Computed values

Sr5Sb3F (I4/mcm)
functional: r2SCAN+rVV10
hole effective mass mh* in the (001) plane: 0.33 m_0
hole mass parallel to the c-axis: 1.8 m_0

Cu3Ti2Ta2O12 (C2/m)
functional: DFT (r2SCAN)
effective hole mass along a direction tilted 3° from the c axis: 1.9 m_0
effective hole mass along a direction tilted 3° from the normal to the b–c plane: 3.4 m_0
hole effective mass along the b axis: 4.6 m_0

SrCaHf2O6 (Pmc21)
functional: DFT (r2SCAN)
hole effective mass along the a axis: 2.6 m_0
hole mass parallel to the c-axis: 3.5 m_0
hole effective mass along the b axis: 5.6 m_0

Cu2HfSe2S (C2/m)
functional: DFT (r2SCAN)
hole effective mass along the b axis: 0.35 m_0
hole mass parallel to the c-axis: 5.1 m_0
mh* normal to the bc plane: 6.7 m_0

CsNi(CN)2Br (I4/mmm)
functional: DFT (r2SCAN)
hole effective mass mh* in the (001) plane: 9.8 m_0
hole mass parallel to the c-axis: 0.58 m_0

C9H10N4O2S (P-1)
functional: r2SCAN+rVV10
mh* at 11° from [1−11]: 2.2 m_0
mh* (24° from a): 2.7 m_0
mh* at 7° from [1−1−1]: 26 m_0

RbTlS4 (P1)
functional: r2SCAN+rVV10
mh* at 20° from [011]: 1.8 m_0
mh* at 9° from [01−1]: 2.2 m_0
mh* (9° from a): 3.4 m_0

C3H4N2O2 (C2/c)
functional: r2SCAN+rVV10
hole effective mass along the b axis: 3.1 m_0
mh* (9° from a): 4.5 m_0
valence-band hole effective mass at an angle of 9° to the reciprocal axis c*: 17 m_0

Mg3MnO4 (Cmmm)
functional: r2SCAN+U
hole effective mass along the a axis: 1.5 m_0
hole mass parallel to the c-axis: 2.1 m_0

Li2U4W4O25 (C2/c)
functional: DFT (r2SCAN)
effective hole mass along a direction tilted 23° from the normal to the b–c plane: 15 m_0
hole effective mass along the b axis: 33 m_0
mh* at 6° from [10−1]: 41 m_0

MgTiO3 (I4/mcm)
functional: DFT (r2SCAN)
hole effective mass mh* in the (001) plane: 0.60 m_0

YWO4Br (P-1)
functional: DFT (r2SCAN)
hole effective mass along the a axis: 0.40 m_0